Simulation summary

Calculations on a shorted capacitor of polar (Pca21) ZrO2 (001) between N-ended WN(0001) electrodes (8 cation planes thick, NiAs-type WN strained to fit the film, abrupt single-domain model, polarization counted from cubic fluorite) with r²SCAN+rVV10 (remark: not checked against measurements) yield a mean out-of-plane polar cation-anion offset in the bulk of 0.29 Å.
With r²SCAN+rVV10//rev-vdW-DF2, we obtain for CH2CCHCCH on the Ni/Si-terminated NiSi(010) surface (b < a < c setting) (remark: the same calculation in rev-vdW-DF2 missed its lab check on binding energies) a harmonic free energy of adsorption at 10 Pa (200 °C) of -3.40 eV, a harmonic free energy of adsorption at 10 Pa (300 °C) of -3.06 eV and a harmonic free energy of adsorption at 10 Pa (400 °C) of -2.72 eV.
Calculations on the aqueous half-reaction [TiO(OH)3]⁻ + 2 H2O + H⁺ + e⁻ ⇌ [Ti(OH)4(H2O)2]⁻ with PBE0-D3(BJ)/SMD//B3LYP-D4 with 12 explicit outer waters (remark: the method's mean absolute error on like measurements is 0.19 V) yield a standard reduction potential vs SHE of -0.69 V.
With ωB97M(2)//PBE0-D3(BJ), we obtain for the gas-phase reaction SiH3(OiPr) → SiH2(OiPr) + H a bond dissociation enthalpy at 298 K of 386.9 kJ/mol.
With r²SCAN+rVV10, we obtain for SiH2Cl2 adsorbate on a fluorinated α-Al2O3(0001) slab, 15.3 bridging F atoms/nm² (adsorbed as the whole molecule, 0.73 per square nanometre) (remark: not checked against measurements) an adsorption energy (negative if bound) of -0.27 eV.
Calculations on an extra Na atom in amorphous GeO2 (charge +1, Fermi level at mid-gap, mean over cells' lowest sites) with HSE06 on r²SCAN geometries (remark: not checked against measurements; a learned potential made the glass) yield a solution energy (against a free Na atom) of -4.47 eV.
Calculations on hydroxylated monoclinic HfO2(001) (7.6 bridging OH per nm²) with adsorbed HBr (coverage 0.95 per nm², reacted: split into Br (on Hf) and H (on O), 1 Br-H bond opened) with RPBE-D3//r²SCAN+rVV10 (remark: not checked against measurements; other products may be lower) yield a reactive adsorption energy from the gas (negative if exothermic) of -1.35 eV.
Calculations on the gas-phase reaction AsEt3 + HF → AsEt2F + C2H6 with r²SCAN-D4//PBE0-D3(BJ) (remark: not checked against measurements; the barrier from the reactants' complex may be much higher) yield an activation enthalpy at 298 K (one step, from separated reactants) of 176.0 kJ/mol.
Calculations on gas-phase ligand exchange between Al(C2H5)3 and Al(CH3)3 to form Al(C2H5)2(CH3) and Al(C2H5)(CH3)2 with ωB97X-D3(BJ) yield a Al-C distance (reacting bond in the first reactant) of 1.96 Å, a Al-C Mayer bond order (reacting bond in the first reactant) of 1.03, a Hirshfeld charge on the Al in the first reactant of 0.57 e, a Al-C distance (reacting bond in the second reactant) of 1.96 Å, a Al-C Mayer bond order (reacting bond in the second reactant) of 1.05 and a Hirshfeld charge on the Al in the second reactant of 0.59 e.
Calculations on an In atom (bonded to 5 O; 2.57 Å from the defect) at an O vacancy (charge +2; the missing O was bonded to 2 In and 2 Zn; nearest metals Zn at 1.8 Å, Zn at 2.4 Å, In at 2.6 Å, Zn at 2.6 Å and In at 2.7 Å) in amorphous In-Zn-O with In:Zn = 1:3 with HSE06 on r²SCAN geometries (remark: such values missed their lab check, which had only other elements; a learned potential made the glass; the sign means little, as η is near 1) yield a quadrupole coupling C_Q of ¹¹⁵In of 126 MHz.
Calculations on the gas-phase dissociative ionization e⁻ + nOctSH → CH3CH2CH2CH2CH2CH2CH2CHSH⁺ + H + 2 e⁻ (parent molecule: 1-octanethiol) with CCSD(T)//ωB97X-D3(BJ) (remark: not checked against measurements) yield a thermochemical threshold energy at 0 K of 10.63 eV.
With PBEsol at r²SCAN's lattice, we obtain for boron substituting for magnesium paired with boron substituting for magnesium (BMg–BMg) in B1 MgO (charge 0, C2 symmetry, local vibrational mode: the highest of 6, shared by the defect's B and B) (remark: its lab check passed, but had no case like this; the structure may be metastable in r2SCAN) a harmonic wavenumber of 1306 cm-1.